Relaxed structures from a DFT study of Mo(PhEt)2 adsorbed on Mo(110) precovered with 9.1 O per nm²

They can include metastable forms and reference structures, such as a clean host or a free molecule. Learned potentials proposed many of the starting structures, and made any amorphous part.

A slab (C16H20Mo101O16), relaxed in rev-vdW-DF2 with the first 50 atoms held:
153
Lattice="13.6343 0 0 -4.5448 12.8545 0 0 0 27.5" pbc="T T F"
Mo 0 0 6
Mo 2.727 0 6
Mo 5.454 0 6
Mo 8.181 0 6
Mo 10.907 0 6
Mo -0.909 2.571 6
Mo 1.818 2.571 6
Mo 4.545 2.571 6
Mo 7.272 2.571 6
Mo 9.998 2.571 6
Mo -1.818 5.142 6
Mo 0.909 5.142 6
Mo 3.636 5.142 6
Mo 6.363 5.142 6
Mo 9.089 5.142 6
Mo -2.727 7.713 6
Mo 0 7.713 6
Mo 2.727 7.713 6
Mo 5.454 7.713 6
Mo 8.181 7.713 6
Mo -3.636 10.284 6
Mo -0.909 10.284 6
Mo 1.818 10.284 6
Mo 4.545 10.284 6
Mo 7.272 10.284 6
Mo 0.909 1.286 8.226
Mo 3.636 1.286 8.226
Mo 6.363 1.286 8.226
Mo 9.089 1.286 8.226
Mo 11.816 1.286 8.226
Mo 0 3.856 8.226
Mo 2.727 3.856 8.226
Mo 5.454 3.856 8.226
Mo 8.181 3.856 8.226
Mo 10.907 3.856 8.226
Mo -0.909 6.427 8.226
Mo 1.818 6.427 8.226
Mo 4.545 6.427 8.226
Mo 7.272 6.427 8.226
Mo 9.999 6.427 8.226
Mo -1.818 8.998 8.226
Mo 0.909 8.998 8.226
Mo 3.636 8.998 8.226
Mo 6.363 8.998 8.226
Mo 9.089 8.998 8.226
Mo -2.727 11.569 8.226
Mo 0 11.569 8.226
Mo 2.727 11.569 8.226
Mo 5.454 11.569 8.226
Mo 8.181 11.569 8.226
Mo -0.901 2.56 10.432
Mo 1.838 2.569 10.418
Mo 4.557 2.574 10.443
Mo 6.381 5.116 10.431
Mo 3.622 5.156 10.442
Mo 0.051 7.674 10.442
Mo 2.764 7.703 10.424
Mo 5.469 7.697 10.428
Mo 8.174 -0.001 10.475
Mo 10.908 -0.001 10.476
Mo 7.282 2.559 10.458
Mo 9.991 2.564 10.461
Mo -1.789 5.108 10.47
Mo 0.929 5.118 10.463
Mo 9.117 5.115 10.481
Mo -2.68 7.678 10.476
Mo 8.201 7.683 10.476
Mo -3.599 10.256 10.487
Mo -0.87 10.254 10.472
Mo 1.844 10.261 10.476
Mo 4.551 10.283 10.468
Mo 7.289 10.275 10.477
Mo -4.525 12.847 10.471
Mo -1.792 12.848 10.465
Mo 0.923 12.845 10.468
Mo 4.61 6.442 12.546
Mo 0.862 1.195 12.639
Mo 3.567 1.216 12.646
Mo 0.132 3.739 12.614
Mo 5.434 3.884 12.552
Mo 1.083 8.904 12.624
Mo 3.839 8.985 12.646
Mo 6.486 9.024 12.649
Mo 11.813 1.196 12.652
Mo 6.319 1.27 12.716
Mo 9.101 1.264 12.721
Mo 10.981 3.713 12.693
Mo 2.811 3.769 12.665
Mo 8.169 3.881 12.73
Mo 10.12 6.349 12.701
Mo -0.763 6.351 12.68
Mo 1.873 6.405 12.733
Mo 7.323 6.48 12.662
Mo -1.614 8.857 12.71
Mo 9.245 8.942 12.71
Mo -2.64 11.447 12.709
Mo 0.087 11.486 12.715
Mo 8.266 11.491 12.732
Mo 2.814 11.568 12.732
Mo 5.523 11.556 12.735
O 11.47 5.374 13.841
O 1.43 10.464 13.846
O 2.181 0.32 13.866
O 4.879 0.346 13.876
O 13.122 0.335 13.893
O 7.657 0.351 13.912
O 10.436 0.354 13.914
O 9.539 2.938 13.892
O 6.634 3.013 13.851
O 8.603 5.531 13.869
O 10.584 7.992 13.881
O 7.739 8.077 13.87
O -1.297 10.497 13.882
O 4.127 10.527 13.895
O 6.834 10.6 13.912
O 9.583 10.572 13.921
C 0.56 5.699 14.661
H 4.908 6.169 14.698
C 1.446 3.347 14.853
C 0.296 4.25 14.884
H -0.725 3.875 15.01
C 1.913 6.217 15.033
H -0.261 6.363 14.992
H 1.299 2.289 15.086
C 2.797 3.888 15.084
C 3.01 5.306 15.321
H 3.573 3.179 15.38
H 1.99 7.247 15.392
C 4.359 5.878 15.651
H 5.581 4.071 15.853
H 12.686 1.933 16.243
H 4.212 6.84 16.17
C 5.314 4.974 16.421
H 6.251 5.511 16.625
Mo 1.369 4.717 16.715
H 11.021 1.692 16.786
C 12.026 1.98 17.123
H 11.486 4.081 17.075
H 4.871 4.668 17.381
H 12.369 1.213 17.831
C 11.996 3.373 17.752
H -1.045 6.021 17.997
C -0.303 3.972 18.137
H 0.809 2.1 18.183
C -0.175 5.396 18.205
C 0.859 3.182 18.307
C 2.122 3.797 18.613
C 1.069 6.008 18.576
H 3.008 3.173 18.735
H 11.375 3.347 18.666
H 1.134 7.094 18.661
C 2.197 5.203 18.829
H 3.153 5.669 19.076
